Simulation summary

[PBE0-D3(BJ)] the gas-phase reaction SnMe3(OtBu) → SnMe2(OtBu) + Me: Sn-C distance to the leaving ligand in the reactant = 2.145 Å, total Wiberg-Mayer bond order to the leaving ligand = 0.85, relaxed force constant of the bond that breaks = 211 N/m, Bader charge on the leaving ligand in the reactant = -0.38 e, electronic dissociation energy to unrelaxed fragments = 325 kJ/mol